F-43m SiGe containing 8.7×10²⁰ cm⁻³ of Al_Si defects (3.7% of Si sites), atomically ordered alloy, neutral dopants on a regular lattice, r2SCAN cell of the dopant-free crystal, SOC off
functional: HSE06 on r2SCAN geometries
remark: this method missed its lab check
plasma effective mass of holes (undoped host, rigid bands, same carrier density): 0.329 m_0
bare plasma frequency ω_p of the pristine host under rigid-band p-type doping to the same carrier density: 1.91 eV

Si3Ge (space group P-4m2) in which Te replaces 2.08% of the Ge atoms (2.5×10²⁰ cm⁻³), atomically ordered alloy, neutral dopants on a regular lattice, r2SCAN cell of the dopant-free crystal, SOC off
functional: r2SCAN
remark: the same calculation in HSE06 missed its lab check; the sampled k-points may miss some valleys
conductivity effective mass of the undoped host with an equal electron concentration in jellium: 0.433 m_0
unscreened ħω_p (undoped host, same electron count, jellium background): 1.26 eV

SiGe (F-43m) with Bi on 1.56% of the Ge sites (3.7×10²⁰ cm⁻³), ordered alloy, periodic array of neutral dopants, at the undoped r2SCAN lattice, no spin-orbit coupling
functional: HSE06 on r2SCAN geometries
remark: this method missed its lab check
rigid-band conductivity effective mass of the pure host at the same free-electron density: 0.326 m_0
unscreened plasmon energy of the undoped host at matched electron density in the rigid-band approximation (RBA): 1.25 eV

2H-stacked WSe2 (P63/mmc) in which arsenic substitutes for 1% of the selenium atoms (impurity density 3.2×10²⁰ cm⁻³), bulk layered material, ordered neutral dopants, lattice constants fixed at pristine r2SCAN+rVV10 values, SOC neglected
functional: LAK on r2SCAN+rVV10 geometries
remark: the same calculation in HSE06 missed its lab check
plasma effective mass of holes (undoped host, rigid bands, same carrier density): 0.827 m_0
bare plasma frequency ω_p of the pristine host under rigid-band p-type doping to the same carrier density: 0.733 eV

Si3Ge (space group P-4m2) in which As replaces 3.12% of the Ge atoms (3.8×10²⁰ cm⁻³), atomically ordered alloy, neutral dopants on a regular lattice, r2SCAN cell of the dopant-free crystal, SOC off
functional: TASK on r2SCAN geometries
remark: the same calculation in HSE06 missed its lab check
rigid-band conductivity effective mass of the pure host at the same free-electron density: 0.433 m_0
unscreened plasmon energy of the undoped host at matched electron density in the rigid-band approximation (RBA): 1.10 eV

4H-SiC (space group P6₃mc) with 1.56% of the C atoms replaced by P (7.6×10²⁰ cm⁻³), periodic supercell, dopant charge state q = 0, h site next to 4 Si, undoped r2SCAN cell parameters, site point group 3m, SOC not included
functional: TASK on r2SCAN geometries
remark: the same calculation in HSE06 missed its lab check; another form is close in energy, and other methods may prefer it
rigid-band conductivity effective mass of the pure host at the same free-electron density: 0.407 m_0
unscreened plasmon energy of the undoped host at matched electron density in the rigid-band approximation (RBA): 1.60 eV

Si3Ge (space group P-4m2) in which Te replaces 6.25% of the Ge atoms (7.5×10²⁰ cm⁻³), atomically ordered alloy, neutral dopants on a regular lattice, r2SCAN cell of the dopant-free crystal, SOC off
functional: r2SCAN
remark: the same calculation in HSE06 missed its lab check
rigid-band conductivity effective mass of the pure host at the same free-electron density: 0.461 m_0
unscreened plasmon energy of the undoped host at matched electron density in the rigid-band approximation (RBA): 2.12 eV

2H-stacked MoS2 (P63/mmc) in which vanadium substitutes for 2% of the molybdenum atoms (impurity density 3.7×10²⁰ cm⁻³), bulk layered material, ordered neutral dopants, lattice constants fixed at pristine r2SCAN+rVV10 values, SOC neglected
functional: TASK on r2SCAN+rVV10 geometries
remark: the same calculation in HSE06 missed its lab check
optical effective mass m*_opt of the dopant-free host with as many holes and a uniform neutralizing background: 0.753 m_0
unscreened intraband plasma energy ħω_p of the undoped host cell charged with an equal number of holes in jellium: 0.822 eV

3C-SiC crystal (F-43m) with 3.0×10²¹ boron atoms per cubic centimeter incorporated on 6.25% of its silicon sites, periodically repeated neutral dopants, lattice constants fixed at the undoped r2SCAN values, no SOC
functional: HSE06 on r2SCAN geometries
remark: this method missed its lab check
plasma effective mass of holes (undoped host, rigid bands, same carrier density): 0.707 m_0
bare plasma frequency ω_p of the pristine host under rigid-band p-type doping to the same carrier density: 2.43 eV

F-43m SiGe containing 3.7×10²⁰ cm⁻³ of P_Si defects (1.56% of Si sites), atomically ordered alloy, neutral dopants on a regular lattice, r2SCAN cell of the dopant-free crystal, SOC off
functional: HSE06 on r2SCAN geometries
remark: this method missed its lab check
rigid-band conductivity effective mass of the pure host at the same free-electron density: 0.326 m_0
unscreened plasmon energy of the undoped host at matched electron density in the rigid-band approximation (RBA): 1.25 eV

F-43m SiGe containing 3.7×10²⁰ cm⁻³ of In_Ge defects (1.56% of Ge sites), atomically ordered alloy, neutral dopants on a regular lattice, r2SCAN cell of the dopant-free crystal, SOC off
functional: r2SCAN
remark: the same calculation in HSE06 missed its lab check
plasma effective mass of holes (undoped host, rigid bands, same carrier density): 0.298 m_0
bare plasma frequency ω_p of the pristine host under rigid-band p-type doping to the same carrier density: 1.30 eV

Si3Ge (space group P-4m2) in which As replaces 0.694% of the Si atoms (2.5×10²⁰ cm⁻³), ordered alloy, periodic array of neutral dopants, site beside 2 Si and 2 Ge, at the undoped r2SCAN lattice, site symmetry mm2, no spin-orbit coupling
functional: r2SCAN
remark: the same calculation in HSE06 missed its lab check; another form is close in energy, and other methods may prefer it
rigid-band conductivity effective mass of the pure host at the same free-electron density: 0.435 m_0
unscreened plasmon energy of the undoped host at matched electron density in the rigid-band approximation (RBA): 0.892 eV

4H-SiC (space group P6₃mc) with 0.781% of the C atoms replaced by As (3.8×10²⁰ cm⁻³), periodic supercell, dopant charge state q = 0, h site next to 4 Si, undoped r2SCAN cell parameters, site point group 3m, SOC not included
functional: TASK on r2SCAN geometries
remark: the same calculation in HSE06 missed its lab check; another form is close in energy, and other methods may prefer it
rigid-band conductivity effective mass of the pure host at the same free-electron density: 0.391 m_0
unscreened plasmon energy of the undoped host at matched electron density in the rigid-band approximation (RBA): 1.15 eV

Si3Ge (space group P-4m2) with 4.17% of the Si atoms replaced by Ga (1.5×10²¹ cm⁻³), ordered alloy, periodic array of neutral dopants, site beside 2 Si and 2 Ge, at the undoped r2SCAN lattice, site symmetry mm2, no spin-orbit coupling
functional: LAK on r2SCAN geometries
remark: the same calculation in HSE06 missed its lab check; another form is close in energy, and other methods may prefer it
plasma effective mass of holes (undoped host, rigid bands, same carrier density): 0.389 m_0
bare plasma frequency ω_p of the pristine host under rigid-band p-type doping to the same carrier density: 2.31 eV

hexagonal MoS2 (2H, P63/mmc) with 12.5% V occupancy of the Mo site (2.3×10²¹ V atoms/cm³), bulk layered material, ordered neutral dopants, lattice constants fixed at pristine r2SCAN+rVV10 values, SOC neglected
functional: LAK on r2SCAN+rVV10 geometries
remark: the same calculation in HSE06 missed its lab check
plasma effective mass of holes (undoped host, rigid bands, same carrier density): 0.968 m_0
bare plasma frequency ω_p of the pristine host under rigid-band p-type doping to the same carrier density: 1.81 eV

2H-MoSe2 (P63/mmc) containing 2.0×10²¹ cm⁻³ substitutional Br_Se defects (6.25% of Se sites), bulk layered material, ordered neutral dopants, lattice constants fixed at pristine r2SCAN+rVV10 values, SOC neglected
functional: r2SCAN on r2SCAN+rVV10 geometries
remark: the same calculation in HSE06 missed its lab check
rigid-band conductivity effective mass of the pure host at the same free-electron density: 0.781 m_0
unscreened plasmon energy of the undoped host at matched electron density in the rigid-band approximation (RBA): 1.89 eV

Sb-doped 3C-SiC (F-43m, 7.6×10²⁰ cm⁻³, 1.56% of C sites substituted), periodically repeated neutral dopants, lattice constants fixed at the undoped r2SCAN values, no SOC
functional: TASK on r2SCAN geometries
remark: the same calculation in HSE06 missed its lab check
rigid-band conductivity effective mass of the pure host at the same free-electron density: 0.322 m_0
unscreened plasmon energy of the undoped host at matched electron density in the rigid-band approximation (RBA): 1.80 eV

3C-SiC crystal (F-43m) with 1.8×10²¹ bismuth atoms per cubic centimeter incorporated on 3.7% of its silicon sites, periodically repeated neutral dopants, lattice constants fixed at the undoped r2SCAN values, no SOC
functional: r2SCAN
remark: the same calculation in HSE06 missed its lab check
rigid-band conductivity effective mass of the pure host at the same free-electron density: 0.381 m_0
unscreened plasmon energy of the undoped host at matched electron density in the rigid-band approximation (RBA): 2.55 eV

Sb-doped 3C-SiC (F-43m, 7.6×10²⁰ cm⁻³, 1.56% of Si sites substituted), periodically repeated neutral dopants, lattice constants fixed at the undoped r2SCAN values, no SOC
functional: LAK on r2SCAN geometries
remark: the same calculation in HSE06 missed its lab check
rigid-band conductivity effective mass of the pure host at the same free-electron density: 0.352 m_0
unscreened plasmon energy of the undoped host at matched electron density in the rigid-band approximation (RBA): 1.72 eV

1.3×10²¹ cm⁻³ As-doped SiC (polytype 4H, P63mc, C-site dopant fraction 2.78%), periodic supercell, dopant charge state q = 0, h site next to 4 Si, undoped r2SCAN cell parameters, site point group 3m, SOC not included
functional: TASK on r2SCAN geometries
remark: the same calculation in HSE06 missed its lab check; another form is close in energy, and other methods may prefer it
rigid-band conductivity effective mass of the pure host at the same free-electron density: 0.428 m_0
unscreened plasmon energy of the undoped host at matched electron density in the rigid-band approximation (RBA): 2.08 eV

F-43m SiGe containing 3.7×10²⁰ cm⁻³ of Tl_Ge defects (1.56% of Ge sites), atomically ordered alloy, neutral dopants on a regular lattice, r2SCAN cell of the dopant-free crystal, SOC off
functional: LAK on r2SCAN geometries
remark: the same calculation in HSE06 missed its lab check
plasma effective mass of holes (undoped host, rigid bands, same carrier density): 0.314 m_0
bare plasma frequency ω_p of the pristine host under rigid-band p-type doping to the same carrier density: 1.27 eV

F-43m SiGe containing 2.2×10²⁰ cm⁻³ of B_Ge defects (0.926% of Ge sites), atomically ordered alloy, neutral dopants on a regular lattice, r2SCAN cell of the dopant-free crystal, SOC off
functional: TASK on r2SCAN geometries
remark: the same calculation in HSE06 missed its lab check
plasma effective mass of holes (undoped host, rigid bands, same carrier density): 0.264 m_0
bare plasma frequency ω_p of the pristine host under rigid-band p-type doping to the same carrier density: 1.07 eV

2H-stacked MoS2 (P63/mmc) in which niobium substitutes for 2% of the molybdenum atoms (impurity density 3.7×10²⁰ cm⁻³), bulk layered material, ordered neutral dopants, lattice constants fixed at pristine r2SCAN+rVV10 values, SOC neglected
functional: TASK on r2SCAN+rVV10 geometries
remark: the same calculation in HSE06 missed its lab check
optical effective mass m*_opt of the dopant-free host with as many holes and a uniform neutralizing background: 0.753 m_0
unscreened intraband plasma energy ħω_p of the undoped host cell charged with an equal number of holes in jellium: 0.822 eV

2H-WSe2 (P63/mmc) containing 2.0×10²¹ cm⁻³ substitutional Nb_W defects (12.5% of W sites), bulk layered material, ordered neutral dopants, lattice constants fixed at pristine r2SCAN+rVV10 values, SOC neglected
functional: r2SCAN on r2SCAN+rVV10 geometries
remark: the same calculation in HSE06 missed its lab check
plasma effective mass of holes (undoped host, rigid bands, same carrier density): 0.904 m_0
bare plasma frequency ω_p of the pristine host under rigid-band p-type doping to the same carrier density: 1.75 eV

F-43m SiGe containing 3.7×10²⁰ cm⁻³ of Sb_Ge defects (1.56% of Ge sites), atomically ordered alloy, neutral dopants on a regular lattice, r2SCAN cell of the dopant-free crystal, SOC off
functional: LAK on r2SCAN geometries
remark: the same calculation in HSE06 missed its lab check
rigid-band conductivity effective mass of the pure host at the same free-electron density: 0.338 m_0
unscreened plasmon energy of the undoped host at matched electron density in the rigid-band approximation (RBA): 1.22 eV

3C-SiC crystal (F-43m) with 3.0×10²¹ antimony atoms per cubic centimeter incorporated on 6.25% of its silicon sites, periodically repeated neutral dopants, lattice constants fixed at the undoped r2SCAN values, no SOC
functional: TASK on r2SCAN geometries
remark: the same calculation in HSE06 missed its lab check
rigid-band conductivity effective mass of the pure host at the same free-electron density: 0.385 m_0
unscreened plasmon energy of the undoped host at matched electron density in the rigid-band approximation (RBA): 3.29 eV

silicon (space group Fd-3m) substitutionally doped with tellurium to 7.7×10²⁰ atoms/cm³ (1.56 atomic percent), periodically repeated neutral dopants, lattice constants fixed at the undoped r2SCAN values, no SOC
functional: HSE06 on r2SCAN geometries
remark: this method missed its lab check
rigid-band conductivity effective mass of the pure host at the same free-electron density: 0.359 m_0
unscreened plasmon energy of the undoped host at matched electron density in the rigid-band approximation (RBA): 2.44 eV

P-doped 3C-SiC (F-43m, 4.5×10²⁰ cm⁻³, 0.926% of C sites substituted), periodically repeated neutral dopants, lattice constants fixed at the undoped r2SCAN values, no SOC
functional: LAK on r2SCAN geometries
remark: the same calculation in HSE06 missed its lab check
rigid-band conductivity effective mass of the pure host at the same free-electron density: 0.337 m_0
unscreened plasmon energy of the undoped host at matched electron density in the rigid-band approximation (RBA): 1.35 eV

3.0×10²¹ cm⁻³ P-doped SiC (polytype 4H, P63mc, Si-site dopant fraction 6.25%), periodic supercell, dopant charge state q = 0, k site next to 4 C, undoped r2SCAN cell parameters, site point group 3m, SOC not included
functional: r2SCAN
remark: the same calculation in HSE06 missed its lab check; another form is close in energy, and other methods may prefer it
rigid-band conductivity effective mass of the pure host at the same free-electron density: 0.509 m_0
unscreened plasmon energy of the undoped host at matched electron density in the rigid-band approximation (RBA): 2.86 eV

2H-WSe2 (P63/mmc) with As on 1.56% of the Se sites (5.0×10²⁰ cm⁻³), bulk layered crystal, periodic array of neutral dopants, at the undoped r2SCAN+rVV10 lattice, no spin-orbit coupling
functional: LAK on r2SCAN+rVV10 geometries
remark: the same calculation in HSE06 missed its lab check
plasma effective mass of holes (undoped host, rigid bands, same carrier density): 0.837 m_0
bare plasma frequency ω_p of the pristine host under rigid-band p-type doping to the same carrier density: 0.911 eV

2H-stacked MoSe2 (P63/mmc) in which arsenic substitutes for 2.08% of the selenium atoms (impurity density 6.7×10²⁰ cm⁻³), bulk layered material, ordered neutral dopants, lattice constants fixed at pristine r2SCAN+rVV10 values, SOC neglected
functional: r2SCAN on r2SCAN+rVV10 geometries
remark: the same calculation in HSE06 missed its lab check; the sampled k-points may miss some valleys
optical effective mass m*_opt of the dopant-free host with as many holes and a uniform neutralizing background: 1.00 m_0
unscreened intraband plasma energy ħω_p of the undoped host cell charged with an equal number of holes in jellium: 0.961 eV

B-doped 3C-SiC (F-43m, 4.5×10²⁰ cm⁻³, 0.926% of Si sites substituted), periodically repeated neutral dopants, lattice constants fixed at the undoped r2SCAN values, no SOC
functional: TASK on r2SCAN geometries
remark: the same calculation in HSE06 missed its lab check
plasma effective mass of holes (undoped host, rigid bands, same carrier density): 0.649 m_0
bare plasma frequency ω_p of the pristine host under rigid-band p-type doping to the same carrier density: 0.976 eV